First-principles data

Within dielectric-dependent range-separated hybrid r2SCAN, carbon atom replacing selenium in a free-standing GaSe monolayer is found to have an upper end of the range of stable charges of 1 e and a most negative stable charge state of -1 e.

Within HSE06, interstitial Li in zinc-blende InAs (F-43m) (remark: a lower state may be missing; this method missed its lab check) is found to have a q_max (stable charge states) of 1 e and a lowest stable charge state of 0.00 e.

N_{S} in 2H-molybdenum(IV) sulfide was studied in HSE06 (remark: not checked against measurements), where its q_max (stable charge states) equals 0.00 e and its lowest stable charge state equals -1 e.

C_{O} in monoclinic gallia (at the 4i position with 3 Ga nearest neighbours at 1.87 Å on average) was studied in HSE06 (remark: a further charge may be stable), where its q_max (stable charge states) equals 4 e and its lowest stable charge state equals -1 e.

Wᵢ in zinc-blende gallium(III) arsenide (F4̄3m) was studied in r2SCAN with HSE06 band edges (remark: a lower state may be missing), where its q_max (stable charge states) equals 2 e and its lowest stable charge state equals 0.00 e.

Interstitial Li in cubic BAs (F-43m) was studied in HSE06 (remark: a lower state may be missing; this method missed its lab check), where its q_max (stable charge states) equals 1 e and its lowest stable charge state equals 0.00 e.

Within DD-RSH-CAM, Nᵢ in tetragonal ordered Ge₀.₂₅Si₀.₇₅ (P4̄m2) (alloy with an ordered atomic arrangement) (remark: a lower state may be missing; a charge may not be stable; this method missed its lab check) is found to have a q_max (stable charge states) of 1 e and a lowest stable charge state of -1 e.

N_{F} in rutile magnesium difluoride (P4₂/mnm) was studied in r2SCAN with HSE06 band edges (remark: a further charge may be stable), where its q_max (stable charge states) equals 3 e and its lowest stable charge state equals -2 e.

Sn_{Se} in cubic zinc(II) selenide was studied in DD-RSH-CAM (remark: a further charge may be stable), where its q_max (stable charge states) equals 4 e and its lowest stable charge state equals -2 e.

Sb_{Te} in α-germanium monotelluride was studied in HSE06 (remark: this method missed its lab check), where its q_max (stable charge states) equals 0.00 e and its lowest stable charge state equals -1 e.

Within r2SCAN+rVV10 with HSE06 band edges, Mgᵢ in sphalerite zinc telluride (remark: a lower state may be missing) is found to have a q_max (stable charge states) of 2 e.

Co on Al's site in InAl7N8 (Cm) (an ordered alloy, on the 4b site with 4 N neighbours at a mean 1.89 Å) was studied in HSE06 (remark: this method missed its lab check), where its q_max (stable charge states) equals 1 e and its lowest stable charge state equals -1 e.